Simulation summary

We ran DFT (r2SCAN) on a Si vacancy near the SiO2/Si0.75Ge0.25(110) interface (Si0.75Ge0.25 strained to Si) (4.5 Å into the Si0.75Ge0.25 from interface 2, at a site bonded to 1 Ge + 3 Si) (remark: one site in one model; a broken-symmetry spin state; the same calculation in HSE06 missed its lab check) and found that its transition level above valence band of Si0.75Ge0.25 (0/-1) is 0.25 eV.
We ran hybrid DFT (HSE06) on H_i near the HfO2/SiO2/Si0.75Ge0.25(001) interface (Si0.75Ge0.25 strained to Si) (1.6 Å into the amorphous SiO2 from interface 1, the upper (001) face of Si0.75Ge0.25 against SiO2, bonded to 1 O at charge +1, bonded to 1 Si at charge -1) (remark: one site in one model; one charge is only metastable; a lower state of another sort isn't counted; this method missed its lab check) and found that its transition level above valence band of Si0.75Ge0.25 (0/-1) is -1.39 eV, its transition level below conduction band of Si0.75Ge0.25 (0/-1) is 2.30 eV, its transition level above valence band of amorphous SiO2 (0/-1) is 2.72 eV, its transition level below conduction band of amorphous SiO2 (0/-1) is 4.76 eV, its transition level above valence band of amorphous HfO2 (0/-1) is 2.07 eV and its transition level below conduction band of amorphous HfO2 (0/-1) is 3.49 eV.